1. cubic BAs(110) deposited on cubic SrTiO3(110): r2SCAN+rVV10 work of separation (WoS) 1.09 J m⁻², shortest interatomic distance across the interface 1.41 Å, interface dipole 0.964 eV
2. cubic K2PdCl6(110) deposited on tetragonal SnO2(110): r2SCAN+rVV10 work of separation (WoS) 0.414 J m⁻², shortest interatomic distance across the interface 2.37 Å, interface dipole -0.00962 eV
3. R-3m Al4C3(0001) on P63mc ZnO(0001)A: r2SCAN+rVV10 work of separation (WoS) 2.28 J m⁻², shortest interatomic distance across the interface 1.96 Å, interface dipole -0.0527 eV
4. orthorhombic Rb2S3(100) deposited on chalcopyrite CuAlTe2(110): r2SCAN+rVV10 work of separation (WoS) 0.661 J m⁻², shortest interatomic distance across the interface 2.23 Å, interface dipole -1.24 eV
5. hexagonal YCu5(0001) deposited on CaCu5-type YCo5(0001): r2SCAN+rVV10 work of separation (WoS) 4.33 J m⁻², shortest interatomic distance across the interface 2.48 Å, ΔΦ (YCu5 relative to YCo5) -0.383 eV
6. α2-Ti3Al(0001) deposited on trigonal CaCd2P2(0001): r2SCAN+rVV10 (remark: this method failed a lab check: work of separation) work of separation (WoS) 2.05 J m⁻²
7. R-3m RbTbS2(10-14) on P42/mnm SnO2(101), fit 2: r2SCAN+rVV10 work of separation (WoS) 0.937 J m⁻², shortest interatomic distance across the interface 2.31 Å, interface dipole -1.52 eV
8. body-centered tetragonal In(101) deposited on orthorhombic Cu2SnTe3(010): r2SCAN+rVV10 work of separation (WoS) 0.592 J m⁻², shortest interatomic distance across the interface 2.66 Å, ΔΦ (In relative to Cu2SnTe3) -0.552 eV